{"compound": "(Ta2O5)0.279(Al2O3)0.271(HfO2)0.45 glass", "method": "r2SCAN with HSE06's shift", "remark": "a learned potential made the glass", "calculated band gap energy by the Tauc method [eV]": 4.96, "optical constant n at 633 nm": 1.964}
{"compound": "Al0.53Hf0.47O0.832N0.602 glass", "method": "r2SCAN with HSE06's shift", "remark": "a learned potential made the glass", "calculated band gap energy by the Tauc method [eV]": 3.85, "optical constant n at 633 nm": 2.161}